1. C2GaGeSc4 (11-20) surface [P-6m2, #187], thickness t = 4.9 Å: BEEF-vdW work function 3.4 eV